Computed values

HSE06 run on AlCrTi₂Ta₂O₁₂ in No. 65 finished: formation energy from the elements = -2.97 eV per atom
HSE06 run on SnVO₃(PO₄) in No. 2 finished: computed minimum direct band gap = 5.04 eV, computed Eg^SOC = 4.94 eV
r²SCAN run on Rh₂TaIn(110) in No. 139 finished: γ_surf = 2.07 J/m²
r²SCAN run on RuTeSe(110) in No. 198 finished: γ_surf = 1.19 J/m²
PBEsol run on Hf₉ZrInGa₃C₆Sb in No. 156 finished: G-modulus = 94 GPa, Young's modulus of elasticity = 232 GPa
r2SCAN+rVV10 run on CoRuSbTe₃ in No. 4 finished: magnetic moment = 0.00 μB/atom
r²SCAN run on NaNbN₂ in No. 122 finished: atomic volume = 15.6 Å³/atom
HSE06 run on Sr₃SnNb₈O₂₄ in No. 2 finished: computed Eg^SOC = 3.16 eV
r²SCAN run on Hf₄NbC₄N in No. 44 finished: magnetic moment = 0.00 μB/atom
r2SCAN+rVV10 run on Rb2PtSnSe4 in I4/mcm finished: G-modulus = 14 GPa, Young's modulus of elasticity = 37 GPa
r2SCANh run on Ca₁₂Cr₁₁TaO₄₈ in No. 21 (remark: the magnetic order is undecided) finished: magnetic moment = 0.01 μB/atom
r2SCAN+rVV10, against HSE06's band edges run on Be₂TeSe in No. 33, substitutional antimony impurity at the tellurium site finished: acceptor level above the VBM = 0.89 eV, min(ET − EV, EC − ET) for the deepest defect level = 0.89 eV
r²SCAN run on NaRh₃GeO₈ in No. 166 finished: G-modulus = 33 GPa, Young's modulus of elasticity = 82 GPa
r²SCAN run on Y₄AlO₆(AsO₄) in No. 9 finished: atomic volume = 14.0 Å³/atom
r2SCAN+rVV10 run on Cs2GeCl4 in Pnma finished: B0 = 15 GPa
r²SCAN run on Mg₃Zn₅Mo₈O₃₁(O₂) in No. 6 finished: formation energy from the elements = -2.09 eV per atom
r²SCAN run on MnAlSi in No. 107 finished: magnetic moment = 0.00 μB/atom
r²SCAN run on Hf₂SnN₄ in No. 227 finished: magnetic moment = 0.00 μB/atom
HSE06 run on Sr₃AlN₃ in No. 14 finished: computed minimum direct band gap = 2.45 eV, computed Eg^SOC = 2.45 eV
PBEsol run on SrZn15S16 in Pm finished: magnetic moment = 0.00 μB/atom
r²SCAN run on TiTaWC₃ in No. 63, dilute-limit Cu incorporation finished: Cu solution energy E_sol = 3.16 eV, heat of solution of copper at its solubility limit = 3.16 eV, relaxation volume of the Cu solute = 0.2 Å³, ΔH_sol(saturation) − ΔH_sol(elemental reference) = 0.00 eV
r²SCAN run on ZnUO₄ in No. 13 finished: ρ_calc = 8.41 g cm⁻³, energy relative to competing phases = 36 meV atom⁻¹, E_coh = 5.72 eV per atom
HSE06+D3 run on HfSnS4 in P2/m finished: atomic volume = 21.7 Å³/atom
r2SCAN+U run on CuMg₆Ni₁₁O₁₈ in No. 2 finished: computed electronic band gap = 0.54 eV